Computed values

rhombohedral PbZnTe2 [R-3m, rhombohedral]; LDA; D(E) averaged from about 0.2 eV below to about 0.2 eV above EF: 0.220 states/eV per atom; average band velocity magnitude at EF: 6.094 10⁵ m/s
rock-salt VC [Fm-3m, cubic], lattice fixed to that of VN; r2SCAN; D(E) averaged from about 0.2 eV below to about 0.2 eV above EF: 0.517 states/eV per atom; average band velocity magnitude at EF: 5.049 10⁵ m/s